Calculated properties

| compound | symmetry | functional | result |
|---|---|---|---|
| Ta<sub>5</sub>VSn<sub>2</sub> | P-4m2, #115 | DFT (r2SCAN) | electron occupation of the 5p subshell per tin atom 3.0; occupied Sn 5p band center relative to the Fermi level -3.62 eV |
| Pd<sub>5</sub>AgAs | P4/mmm, #123 | DFT (r2SCAN) | electron occupation of the 4d subshell per palladium atom 9.3; occupied Pd 4d band center relative to the Fermi level -2.65 eV; electron occupation of the 4d subshell per silver atom 9.8; occupied Ag 4d band center relative to the Fermi level -4.36 eV; electron occupation of the 4s subshell per arsenic atom 1.6; occupied As 4s band center relative to the Fermi level -12.18 eV |
| Sr<sub>3</sub>Cu<sub>2</sub>Fe<sub>2</sub>O<sub>5</sub>Se<sub>2</sub> | I4/mmm, #139 | DFT (r2SCAN) | electron occupation of the 4p subshell per selenium atom 5.1; barycentre of the filled part of the Se 4p band referenced to the valence band edge E<sub>v</sub> -3.68 eV |
| RbIrTe2 | R-3m | r2SCAN+rVV10 | electron occupation of the 4p subshell per rubidium atom 6.0; barycentre of the filled part of the Rb 4p band referenced to the valence band edge E<sub>v</sub> -12.26 eV; electron occupation of the 5d subshell per iridium atom 8.1; barycentre of the filled part of the Ir 5d band referenced to the valence band edge E<sub>v</sub> -2.42 eV; electron occupation of the 5s subshell per tellurium atom 1.8; barycentre of the filled part of the Te 5s band referenced to the valence band edge E<sub>v</sub> -11.40 eV |